DFT results

formula  space group  system  measured  method  remark  result
Mo2BC  Amm2  -  Mo2BC (orthorhombic, Cmcm): Young's modulus 460 GPa  DFT-HSE06  -  density of states within about 0.2 eV of the Fermi energy 0.374 states/eV per atom; Fermi velocity averaged over the Fermi surface 7.362 10⁵ m/s; VRH shear modulus G 150.4 GPa; Young's modulus (Voigt–Reuss–Hill average) 395.2 GPa; VRH Poisson's ratio 0.314; longitudinal wave velocity of the polycrystalline aggregate 7.838 km s⁻¹
BaPtZn  P63/mmc  +2% uniaxial strain along [11-20], other dimensions held  -  vdW-DF-cx  -  density of states within about 0.2 eV of the Fermi energy 0.432 states/eV per atom
Al4NAs3  Amm2  -  -  DFT (LDA)  -  density of states within about 0.2 eV of the Fermi energy 0.131 states/eV per atom
Zr2PdAg3In2  P-4m2  -  -  LAK  -  density of states within about 0.2 eV of the Fermi energy 0.249 states/eV per atom
Cu2Al3  P-3m1  uniaxial strain ∥ [11-20]: +2%, transverse dimensions constant  -  TM  -  density of states within about 0.2 eV of the Fermi energy 0.257 states/eV per atom; total energy per atom referenced to zero strain 2.482 meV/atom; σ (uniaxial, tension positive) 3.572 GPa
CdSn3  I4/mmm  keeping the InSn3 lattice  -  DFT-r2SCAN  doubtful  density of states within about 0.2 eV of the Fermi energy 0.499 states/eV per atom; Fermi velocity averaged over the Fermi surface 10.35 10⁵ m/s
Au5Li  P4/mmm  -  -  DFT-r2SCAN  doubtful  density of states within about 0.2 eV of the Fermi energy 0.232 states/eV per atom
EuAgSeF  P4/nmm  -  -  DFT-r2SCAN  -  density of states within about 0.2 eV of the Fermi energy 2.292 states/eV per atom; spin polarisation of the electronic states near the Fermi level 99.28 %; highest spin moment of any atom 6.801 μ_B
Ta2CSi  Pmn21  -  -  vdW-DF3-opt2  -  density of states within about 0.2 eV of the Fermi energy 0.329 states/eV per atom
GaInNAs  Pmn2_1  under biaxial strain of -2% in the (001) plane  -  MS1  -  density of states within about 0.2 eV of the Fermi energy 0.025 states/eV per atom; total energy per atom referenced to zero strain 6.255 meV/atom; mean in-plane stress (negative in compression) -2.652 GPa
PdNiO2  R-3m  -  -  WC  -  density of states within about 0.2 eV of the Fermi energy 0.600 states/eV per atom; Fermi velocity averaged over the Fermi surface 3.114 10⁵ m/s
Ti5Mo  Cmmm  -  -  DFT-PBEsol  -  density of states within about 0.2 eV of the Fermi energy 1.464 states/eV per atom
hexagonal close-packed rubidium  -  -  -  MS2  -  density of states within about 0.2 eV of the Fermi energy 0.882 states/eV per atom; Fermi velocity averaged over the Fermi surface 7.431 10⁵ m/s
MgTaF6  Fm-3m  -  -  vdW-DF-cx  -  density of states within about 0.2 eV of the Fermi energy 1.666 states/eV per atom
LaZrC  Pmmn  -  -  SG4  -  density of states within about 0.2 eV of the Fermi energy 0.848 states/eV per atom
Pd5Sn  R32  keeping the Au5Sn lattice  -  optB88-vdW  -  density of states within about 0.2 eV of the Fermi energy 0.846 states/eV per atom
Zr4InSiC2  P-6m2  -  -  DFT-PBEsol  -  density of states within about 0.2 eV of the Fermi energy 0.354 states/eV per atom; VRH shear modulus G 93.86 GPa; Young's modulus (Voigt–Reuss–Hill average) 230.9 GPa; stiffness matrix element C11 266.4 GPa; stiffness matrix element C12 74.72 GPa; stiffness matrix element C13 86.28 GPa
ZnTaN2  P4/mmm  on the lattice of MgTaN2  -  AM05+SOC  -  density of states within about 0.2 eV of the Fermi energy 0.200 states/eV per atom; Fermi velocity averaged over the Fermi surface 8.180 10⁵ m/s
MoTi2Al  Fm-3m  -  -  DFT-PBEsol  -  density of states within about 0.2 eV of the Fermi energy 0.716 states/eV per atom; Fermi velocity averaged over the Fermi surface 3.122 10⁵ m/s
TiZn2Ge  P4/mmm  keeping the HfZn2Ge lattice  -  LDA (VWN)  -  density of states within about 0.2 eV of the Fermi energy 0.427 states/eV per atom; Fermi velocity averaged over the Fermi surface 5.285 10⁵ m/s
SrMg2Y  P4/mmm  -  -  vdW-DF3-opt2  -  density of states within about 0.2 eV of the Fermi energy 1.066 states/eV per atom; Fermi velocity averaged over the Fermi surface 2.631 10⁵ m/s; VRH shear modulus G 15.87 GPa; Young's modulus (Voigt–Reuss–Hill average) 40.39 GPa; stiffness matrix element C11 38.36 GPa; stiffness matrix element C12 26.56 GPa
Sc2MnAuC  P4/mmm  at 4 gigapascals  -  DFT-PBEsol  not the ground state  density of states within about 0.2 eV of the Fermi energy 0.688 states/eV per atom
NbV2CN2  Amm2  -  -  OFR2  -  density of states within about 0.2 eV of the Fermi energy 0.593 states/eV per atom
PdPtAuCu2  Cm  -  -  vdW-DF3-opt1  -  density of states within about 0.2 eV of the Fermi energy 0.433 states/eV per atom
CaLa2Ir  R-3m  -  -  DFT-r2SCAN  -  density of states within about 0.2 eV of the Fermi energy 0.918 states/eV per atom; Fermi velocity averaged over the Fermi surface 3.305 10⁵ m/s
LaSc2Zn  P4mm  -  -  N12  -  density of states within about 0.2 eV of the Fermi energy 1.468 states/eV per atom; Fermi velocity averaged over the Fermi surface 1.875 10⁵ m/s
dhcp palladium  P6_3/mmc  -  -  MS2  doubtful  density of states within about 0.2 eV of the Fermi energy 2.049 states/eV per atom
Mo4AlC2As  P-6m2  -  -  DFT (LDA)  -  density of states within about 0.2 eV of the Fermi energy 0.651 states/eV per atom
D022 VNi3  I4/mmm  -0.75% biaxial strain in the (001) plane  -  r2SCAN+rVV10  -  density of states within about 0.2 eV of the Fermi energy 0.625 states/eV per atom; Fermi velocity averaged over the Fermi surface 2.931 10⁵ m/s; total energy per atom referenced to zero strain 1.405 meV/atom; mean in-plane stress (negative in compression) -2.558 GPa
Ta2Se  P4/nmm  -1.6% [110] uniaxial strain  -  DFT (LDA)  -  density of states within about 0.2 eV of the Fermi energy 0.678 states/eV per atom
Ti2NbCu  Fm-3m  -  -  WC+SOC  -  density of states within about 0.2 eV of the Fermi energy 0.945 states/eV per atom; Fermi velocity averaged over the Fermi surface 2.630 10⁵ m/s
Ga3AlPBi3  Pmm2  -  -  DFT-PBEsol  -  density of states within about 0.2 eV of the Fermi energy 0.081 states/eV per atom; VRH shear modulus G 24.08 GPa; Young's modulus (Voigt–Reuss–Hill average) 62.15 GPa; VRH Poisson's ratio 0.291; longitudinal wave velocity of the polycrystalline aggregate 3.537 km s⁻¹; S-wave velocity of the polycrystalline material 1.922 km s⁻¹